Computed values

1. Ge(100)-(2×1) passivated with one H per dimer atom (two per dimer) at an adsorbed HCl coverage of 4.7 per nm², A = 1.28 nm² per surface cell: r²SCAN+rVV10 (remark: a rebuilt layer, which a real surface needn't reach; this method missed its lab check on level shifts) modification-induced vacuum level shift, measured against the potential deep inside the slab 1.02 eV
2. initially bare rutile SnO2(110), after replacing 7.0 O per nm² by S, 1.29 nm² cell: HSE06//r²SCAN+rVV10 (remark: sensitive to the slab's thickness) modification-induced vacuum level shift, measured against the potential deep inside the slab -0.61 eV
3. initially bare 4H-SiC(11-20) after adsorption of 3.7 O per nm², A = 1.07 nm² per surface cell: RPBE//r²SCAN+rVV10 (remark: a lower structure may exist; a rebuilt layer, which a real surface needn't reach; r2SCAN+rVV10 missed its lab check on level shifts) modification-induced vacuum level shift, measured against the potential deep inside the slab 0.11 eV
4. initially bare rutile GeO2(110), after adsorbing 0.9 HCl per nm², 1.07 nm² cell: RPBE//r²SCAN+rVV10 (remark: sensitive to the slab's thickness) modification-induced vacuum level shift, measured against the potential deep inside the slab -0.09 eV